LiTiNO (Pmmn) by SevenNet-l3i5+D3(BJ) (machine-learned potential) -> volume 8.9 Å³ per atom
rutile GeO2, +1% biaxial strain in the (110) plane by DFT (LDA) -> energy relative to the unstrained cell 3.678 meV/atom, mean in-plane stress, positive in tension 6.110 GPa
GeSiC (P3m1), at 12 GPa by PET-OMat-S (machine-learned potential) -> lowest optical phonon at the zone centre (negative if imaginary) 100.8 cm⁻¹
KHBr2 (R-3m) by DFT-PBEsol -> elastic constant C13 9.20 GPa, elastic constant C33 20.23 GPa, elastic constant C44 1.16 GPa, Poisson's ratio (Hill average) 0.427, longitudinal speed of sound in a polycrystal 2.292 km/s
Cu2GaAlSe4 (I-4), +1.8% shear strain between [110] and [001] by PET-OMAD-S (machine-learned potential) -> lowest optical phonon at the zone centre (negative if imaginary) 58.68 cm⁻¹
Y2ZrN3 (C2/m) by DFT-PBEsol -> density of states within about 0.4 eV of the Fermi level 0.192 states/eV per atom, highest zone-centre vibration of the computed cell 564.1 cm⁻¹
YCuMg5 (P4/mmm) by DFT (r2SCAN) -> energy of formation -0.04 eV per atom
IrRhZnSn (F-43m), on the lattice of IrRhZnGa by DFT (r2SCAN) -> density of states within about 0.2 eV of the Fermi level 0.435 states/eV per atom, mean Fermi velocity 4.437 10⁵ m/s, Drude plasma energy (mean over directions) 5.374 eV, resistivity times mean free path, ρλ (mean over directions) 14.01 10⁻¹⁶ Ω m²